Calculated properties

Task: estimate the LDA+U+SOC result for MoPbF6 (R-3).
Answer: DOS near EF (about ±0.2 eV) 0.915 states/eV per atom, largest on-site spin moment 1.638 μ_B and maximum absolute site-resolved orbital moment m_orb 0.322 μ_B

Task: estimate the r2SCAN meta-GGA result for Au3CaSi (I4mm).
Answer: DOS near EF (about ±0.2 eV) 0.344 states/eV per atom, polarization-averaged intraband plasma energy 5.945 eV, ħω_p,ab 5.938 eV, Drude plasma energy ħω_p along the c axis 5.959 eV, direction-averaged ρλ 12.88 10⁻¹⁶ Ω m² and in-plane ρλ product 12.63 10⁻¹⁶ Ω m²

Q: What does DFT-LDA give for FeZrBa2O6 (Fm-3m)?
A: The DOS near EF (about ±0.2 eV) is 0.471 states/eV per atom, the electron spin polarization in an energy window around EF is -21.91 % and the largest on-site spin moment is 2.393 μ_B.

Q: What does rev-vdW-DF2 give for AlPdMg5 (P4/mmm)?
A: The DOS near EF (about ±0.2 eV) is 0.316 states/eV per atom.

Task: estimate the r2SCAN meta-GGA result for B2 PdMn (Pm-3m) (applied [110]–[001] shear of +5.4%) (remark: not the ground state).
Answer: DOS near EF (about ±0.2 eV) 0.507 states/eV per atom, electron spin polarization in an energy window around EF -45.62 %, largest on-site spin moment 4.222 μ_B, energy relative to the unstrained structure 10.81 meV per atom and stress in shear 4.254 GPa
As measured, unstrained PdMn (CuAuI type, P4/mmm) has an ordered moment of 4.4 μB (for Mn, 298 K, neutron diffraction).

Q: What does DFT (PBEsol) give for NiIrScMg (F-43m)?
A: The DOS near EF (about ±0.2 eV) is 0.366 states/eV per atom, the mean Fermi velocity ⟨vF⟩ is 4.088 10⁵ m/s, the Voigt–Reuss–Hill shear modulus is 49.02 GPa, the polycrystalline Young's modulus (Hill) is 131.5 GPa, the c11 is 169.0 GPa and the c12 is 122.2 GPa.

Task: estimate the DFT (PBEsol) result for RhAuMnHf (F-43m) (fixed HfMnRuRh cell).
Answer: DOS near EF (about ±0.2 eV) 0.751 states/eV per atom, mean Fermi velocity ⟨vF⟩ 4.997 10⁵ m/s, electron spin polarization in an energy window around EF -22.71 % and largest on-site spin moment 3.673 μ_B

Task: estimate the HSE06 hybrid DFT result for CuLuSi (P6_3mc).
Answer: DOS near EF (about ±0.2 eV) 0.117 states/eV per atom